Simulation summary

* Ag$_3$BiTe$_4$ (silver bismuth telluride) (#31): DFT-r2SCAN V/N 33.9 Å^3/atom
* intermetallic MnNiZn$_6$ (#123): DFT-PBEsol density of electronic states g(E) within roughly 0.4 eV on either side of the Fermi level 0.394 states/eV per atom, spin polarisation near the Fermi level -9.97 %, maximum atom-resolved spin moment 2.925 μ_B
* zinc telluride (#166), neutral Zn vacancy defect, Te-rich case, periodic cell with 28 atoms: r²SCAN+rVV10 ΔE$_f$ 1.04 eV
* orthorhombic Nb2 S8 V1 W1 (Pmm2), neutral vanadium on the Nb site (site 2 of 2), 24-atom supercell: r²SCAN+D3(BJ) (remark: doubtful: the cells may be in different spin or electronic states, so their differences needn't come from the stated change) density of electronic states g(E) within roughly 0.4 eV on either side of the Fermi level 0.313 states/eV per atom, total spin magnetic moment of the cell 4.907 μ_B
* CuInAl$_4$O$_8$ (copper indium aluminum oxide) (#216), neutral Al on the In site, calculated in a cell of 56 atoms: DFT-PBEsol calculated max. energy gap near E$_F$ 0.951 eV, calculated occupied-unoccupied gap 0.000 eV
* Pa$_3$As$_4$ (protactinium arsenide) (#220), Sb substitutional on As, 1 of 16 replaced: DFT-r2SCAN lattice parameter a 8.601 Å, mean dopant–neighbour distance over the 9 closest atoms 3.119 Å, relative variation of the volume per atom 1.352 %
* S2 Se1 Zn3(11$\bar{2}$0) slab (#156), film thickness 3.9 Å: DFT-PBEsol ionization potential (IP) 5.98 eV
* intermetallic IrRh(110) slab (#59), film thickness 4.4 Å: DFT (LDA) workfunction 5.50 eV
* intermetallic Ag$_4$Al$_3$(001) slab (#12), film thickness 13.0 Å: DFT-PBEsol surface energy per unit area 1.02 J/m²
* Y2AuZn7 (C222), In substituting for Zn (site 2 of 5), 1 in 21: SG4 (remark: doubtful: it includes the strain energy of another functional's geometry) substitution energy -0.11 eV
* Hf$_3$P (hafnium phosphide) (#63), neutral H interstitial, Hf-rich case, periodic cell with 24 atoms: DFT-PBEsol ΔE$_f$ -0.68 eV
* KNaHg2Br6 (R-3), (11-20) surface, 7.1 Å film: DFT (LDA) calculated energy gap 2.72 eV